Calculated properties

Task: estimate the HSE06 result for a thin film exposing the (110) face of RhTa4 (around 10 Å thick, {310} surface in the parent cubic setting, substitutional Nb on the outermost Ta sites).
Answer: E_vac − EF 3.76 eV

Q: What does PBEsol give for the (11-20) surface of NbZr3C2N2 in R-3m (t_film = 4.8 Å)?
A: The E_vac − EF is 3.35 eV.

Q: What does r2SCAN+SOC give for the (11-20) surface of PtBa2 in R-3m (t_film = 11.3 Å)?
A: The E_vac − EF is 2.24 eV.

Task: estimate the PBEsol result for a thin film exposing the (100) face of NiRuW2 (thickness ≈ 8 Å, indexed as {110} in the underlying tetragonal cell, Rh substituted for the outermost Ni).
Answer: E_vac − EF 4.83 eV